Calculated properties

| Compound | Space group | Case | Method | Remark | E − E(P4/mmm) [meV atom⁻¹] |
|---|---|---|---|---|---|
| Ba2ZrTiO6 | Fm-3m | - | DFT-r2SCAN | - | -18.10 |
| Pb2ZrTiO6 | P4/mmm | started as Pmmm | DFT-PBEsol | - | 0.00 |
| CdZnO2 | R-3m | - | WC | doubtful: it includes the strain energy of another functional's geometry | -71.64 |
| O6Sr2TiZr | I4/m | - | DFT-r2SCAN | doubtful: it includes the strain energy of another functional's geometry | -23.55 |